First-principles data

Crystal	Case	Method	Remark	Result
a-InGaO (In:Ga = 2:1)	O atom (bonded to 3 In; 2.74 Å from the defect) at an O vacancy holding two H (charge +2; as one H on metal and a hydroxyl; the missing O was bonded to 2 In and 1 Ga; nearest metals Ga at 1.9 Å, In at 2.2 Å, In at 2.2 Å, In at 3.4 Å and In at 3.7 Å)	r2SCAN	not checked against measurements; a learned potential made the glass; without the cell's charged background, about 0.2 eV higher per unit of positive charge; with the core hole its sign may differ	O 1s binding energy shift without final-state effects, relative to the O average in the defect-free film -0.12 eV; initial-state chemical shift of the O 1s XPS binding energy from the same atom's defect-free value 0.16 eV
the reaction Ru(MeCp)2* → Ru(cyclo[C(CH2)CHCHCHCH])(MeCp)* + H* on Ru(0001) precovered with 7.5 CO per nm²	1.59 nm² cell	harmonic transition-state theory on RPBE//rev-vdW-DF2	may be too fast, as any rise to the separated fragments isn't counted; the reactant is unbound in this method, so this means little	log10(k1/s⁻¹), forward step, T = 200 °C 8.8; log10(k1/s⁻¹), forward step, T = 300 °C 9.4; log10(k1/s⁻¹), forward step, T = 400 °C 9.9